When an isolated system of one neutral bromine atom and one neutral gold atom (pair energy minus the sum of the isolated-atom energies, lowest state found) is calculated with scalar-relativistic ωB97M-V (remark: not checked against measurements), the interaction energy (0.35 Å apart) is 9448.9 eV, the interaction energy (0.4 Å apart) is 6513.1 eV, the interaction energy (0.45 Å apart) is 4594.9 eV, the interaction energy (0.5 Å apart) is 3268.8 eV, the interaction energy (0.6 Å apart) is 1731.9 eV and the interaction energy (0.7 Å apart) is 994.7 eV.